First-principles data

At the DFT-LDA level, GePbCSn in P-4m2 (remark: doubtful: it includes the strain energy of another functional's geometry) shows an E_form of 0.82 eV/atom.
At the DFT (PBEsol) level, B11 TiAu in P4/nmm shows an E_form of -0.47 eV/atom.